[r2SCAN+U] lanthanum magnesium nickel oxide (La₂MgNiO₆) in No. 148, at 300 K: cubic forces at classical thermal displacements percent of harmonic = 13, four phonon percent of heat carrying phonons scattering = 16, tunnelling percent of conductivity = 12
[r2SCAN] Li₆GeBr₈ in No. 225: rms displacement along one axis at 0 K (Li) = 0.118 Å, rms displacement along one axis at 0 K (Ge) = 0.051 Å, rms displacement along one axis at 0 K (Br) = 0.052 Å
[r2SCAN with spin–orbit coupling] barium bismuth oxide (BaBi₂O₆) in No. 162, free holes: Seebeck coefficient at 900 K (doping 1e+18 per cm³) = 896 μV/K, Seebeck coefficient at 900 K (doping 1e+19 per cm³) = 698 μV/K, Seebeck coefficient at 900 K (doping 1e+20 per cm³) = 499 μV/K, Seebeck coefficient at 900 K (doping 1e+21 per cm³) = 301 μV/K
[HSE06] ZnAu2F8 in P21/c: electronic permittivity = 2.63, refractive index = 1.62, birefringence = 0.197, reflectance below the gap = 0.056, electronic polarisability = 12.9 Å³ per formula unit
[r2SCAN with spin–orbit coupling] ZnMoN2 in P63mc (remark: The undoped crystal's own electrons and holes change the coefficient by 10 μV/K or more up to 10¹⁹ per cm³ at 300 K, up to 10²⁰ at 600 K and up to 10²⁰ at 900 K, and the second set's often at heavier doping and lower temperature too. Those values, of which some even have their sign reversed, hang on the gap, and on giving electrons and holes the same relaxation time. r2SCAN usually makes a gap too narrow. HSE06 gives these bands a gap of 0.53 eV): undoped carriers of each sign (300 K) = 5.5e+18 per cm³, undoped carriers of each sign (600 K) = 2.8e+19 per cm³, undoped carriers of each sign (900 K) = 6.6e+19 per cm³
[r2SCAN] CaSbF₅ in No. 9 (remark: signs depend on the cell's orientation): ions' part of the Pockels coefficient (r42) = 2.55 pm/V, ions' part of the Pockels coefficient (r33) = 1.72 pm/V, ions' part of the Pockels coefficient (r62) = -1.44 pm/V, ions' part of the Pockels coefficient (r53) = -0.95 pm/V, ions' part of the Pockels coefficient (r23) = 0.58 pm/V, ions' part of the Pockels coefficient (r11) = -0.93 pm/V
[r2SCAN+rVV10] CrSb₂S₆ in No. 12, at 600 K: median speed (heat carriers along the worst direction) = 1.6 km/s, median lifetime (heat carriers along the worst direction) = 31 ps
[r2SCAN] Sr₃B₆O₁₁F₂ in No. 4 (remark: signs depend on the cell's orientation): second-harmonic coefficient (d22) = 1.11 pm/V, second-harmonic coefficient (d16) = -0.75 pm/V, second-harmonic coefficient (d14) = -0.52 pm/V, second-harmonic coefficient (d23) = -0.34 pm/V
[HSE06 with spin–orbit coupling] brannerite-type MgV2O6 in C2/m, electrons: Seebeck coefficient at 600 K (doping 1e+18 per cm³) = -838 μV/K, Seebeck coefficient at 600 K (doping 1e+19 per cm³) = -640 μV/K, Seebeck coefficient at 600 K (doping 1e+20 per cm³) = -442 μV/K, Seebeck coefficient at 600 K (doping 1e+21 per cm³) = -247 μV/K
[HSE06] gallium chromium oxide (Ga₄Cr₂O₉) in No. 165: electronic permittivity = 4.27, refractive index = 2.07, birefringence = 0.019, reflectance below the gap = 0.121, electronic polarisability = 18.1 Å³ per formula unit
[r2SCAN] barium zinc oxide (Ba₃ZnO₄) in No. 167: electronic permittivity = 3.98, ionic permittivity = 19.0, refractive index = 1.99, birefringence = 0.037, reflectance below the gap = 0.110, electronic polarisability = 17.7 Å³ per formula unit
[r2SCAN+rVV10 and r2SCAN] 3R-gallium selenide: electron Frohlich coupling = 0.258, electron polaron binding = 7.9 meV, electron polaron mass = 0.15 m_e, hole Frohlich coupling = 0.530, hole polaron binding = 16 meV, hole polaron mass = 0.38 m_e
[r2SCAN+rVV10] CdS in P63mc, at 300 K: lattice thermal conductivity (a) = 9.2 W/(m K), lattice thermal conductivity (b) = 9.2 W/(m K), lattice thermal conductivity (c) = 9.4 W/(m K) [experiment: CdS (greenockite, P63mc): thermal conductivity 14 W/(m K) (in the basal plane); CdS (wurtzite, P63mc): thermal conductivity 0.2 W/(cm K) (along c)]
[HSE06 with spin–orbit coupling] barium tetrafluoroborate in No. 12, mobile electrons: Seebeck coefficient at 600 K (doping 1e+18 per cm³) = -584 μV/K, Seebeck coefficient at 600 K (doping 1e+19 per cm³) = -387 μV/K, Seebeck coefficient at 600 K (doping 1e+20 per cm³) = -201 μV/K, Seebeck coefficient at 600 K (doping 1e+21 per cm³) = -79 μV/K
[r2SCAN with spin–orbit coupling] CuLaSrTe₂S in No. 63 (remark: The undoped crystal's own electrons and holes change the coefficient by 10 μV/K or more up to 10¹⁸ per cm³ at 900 K, and the second set's often at heavier doping and lower temperature too. Those values hang on the gap, and on giving electrons and holes the same relaxation time. r2SCAN usually makes a gap too narrow. HSE06 gives these bands a gap of 1.07 eV): undoped conductivity over relaxation time (a, 600 K) = 0.0017 ×10¹⁸ per Ω m s, undoped conductivity over relaxation time (a, 900 K) = 0.052 ×10¹⁸ per Ω m s, undoped conductivity over relaxation time (b, 600 K) = 0.00095 ×10¹⁸ per Ω m s, undoped conductivity over relaxation time (b, 900 K) = 0.028 ×10¹⁸ per Ω m s, undoped conductivity over relaxation time (c, 600 K) = 0.00050 ×10¹⁸ per Ω m s, undoped conductivity over relaxation time (c, 900 K) = 0.015 ×10¹⁸ per Ω m s
[r2SCAN] half-Heusler BiCoHf (remark: without LO-TO splitting): highest zone-center phonon = 219 cm-1
[PBEsol with spin–orbit coupling] yttrium tantalum boride (YTaB₄) in No. 191: plasma energy = 4.4 eV, root mean square Fermi speed = 0.72 ×10⁶ m/s, states of both spins at Fermi level = 0.14 per eV per atom, electron phonon coupling lambda = 0.19, transport electron phonon coupling = 0.20, phonon energy below which half of the transport coupling lies = 53 meV
[r2SCAN] ZnCuP₂O₇ in No. 5 (remark: without LO-TO splitting): highest zone-center phonon = 1136 cm-1
[r2SCAN] baddeleyite-type scandium oxyfluoride, at 600 K: frequency below which heat is carried in 100 nm grains (50%) = 141 cm-1, frequency below which heat is carried in 100 nm grains (90%) = 469 cm-1
[r2SCAN and r2SCAN+rVV10] ordered Mg₀.₅Zn₀.₅Te in No. 31: static dielectric constant = 8.7
[r2SCAN and HSE06] La6FeSn2S14 in P3: strongest infrared line = 164 cm-1, strongest infrared line's intensity = 2321 km/mol, total infrared intensity = 10846 km/mol, highest polar longitudinal frequency = 403 cm-1
[r2SCAN] Cu3Au-type Pt₃Sc: highest phonon energy = 33 meV
[r2SCAN] half-Heusler PdScSb in No. 216 (remark: signs depend on the cell's orientation): piezoelectric stress coefficient (e14) = 0.15 C/m²
[r2SCAN] Nb5B6 in Cmmm: highest mode slope = 4.3 cm-1/GPa, highest mode Gruneisen parameter = 1.60, least Gruneisen parameter of modes from 50 cm-1 = 1.24, bulk modulus = 279 GPa
[r2SCAN with spin–orbit coupling] yttrium tin telluride (Y₄SnTe₄) in No. 12 (remark: The undoped crystal's own electrons and holes change the coefficient by 10 μV/K or more up to 10²⁰ per cm³ at 300 K, up to 10²⁰ at 600 K and up to 10²⁰ at 900 K, and the second set's often at heavier doping and lower temperature too. Those values, of which some even have their sign reversed, hang on the overlap, and on giving electrons and holes the same relaxation time. r2SCAN can close a real gap. HSE06 gives these bands no gap): undoped Seebeck coefficient (best conducting, 300 K) = -26 μV/K, undoped Seebeck coefficient (best conducting, 600 K) = -34 μV/K, undoped Seebeck coefficient (best conducting, 900 K) = -33 μV/K, undoped Seebeck coefficient (second, 300 K) = -37 μV/K, undoped Seebeck coefficient (second, 600 K) = -56 μV/K, undoped Seebeck coefficient (second, 900 K) = -69 μV/K
[r2SCAN+rVV10] P₂TeO₇ in No. 2, at 300 K: lattice thermal conductivity within one 100 nm grain (a) = 2.1 W/(m K), lattice thermal conductivity within one 100 nm grain (b) = 2.2 W/(m K), lattice thermal conductivity within one 100 nm grain (c) = 1.6 W/(m K)
[r2SCAN with spin–orbit coupling] silver magnesium tin sulfide (Ag₂MgSnS₄) in No. 111, free holes (remark: The undoped crystal's own electrons and holes change the coefficient by 10 μV/K or more up to 10¹⁹ per cm³ at 900 K, and the second set's often at heavier doping and lower temperature too. Those values hang on the gap, and on giving electrons and holes the same relaxation time. r2SCAN usually makes a gap too narrow. HSE06 gives these bands a gap of 1.58 eV): highest power factor over relaxation time (300 K) = 16 ×10¹⁰ W/(m K² s), highest power factor over relaxation time (600 K) = 39 ×10¹⁰ W/(m K² s), highest power factor over relaxation time (900 K) = 52 ×10¹⁰ W/(m K² s)
[r2SCAN+U] magnesium manganese oxide (Mg₂MnO₄) in No. 65: rms displacement at 298 K (Mg, a) = 0.072 Å, rms displacement at 298 K (Mg, b) = 0.076 Å, rms displacement at 298 K (Mg, c) = 0.063 Å, rms displacement at 298 K (Mn, a) = 0.059 Å, rms displacement at 298 K (Mn, b) = 0.051 Å, rms displacement at 298 K (Mn, c) = 0.048 Å
[r2SCAN] strontium gallium oxide (Sr₃Ga₂O₆) in No. 139 (remark: without LO-TO splitting): highest zone-center phonon = 651 cm-1
[r2SCAN] ZnB4O7 in Cmcm, at 300 K: frequency below which heat is carried (50%) = 103 cm-1, frequency below which heat is carried (90%) = 322 cm-1
[r2SCAN] SnMgAsP in No. 9: powder d = 63.9 pm/V, largest d with pump and harmonic polarised alike = 89.1 pm/V, Miller ratio = 0.133 pm/V
[r2SCAN] TeOF₂ in No. 4: elastic constant (C46) = -4.9 GPa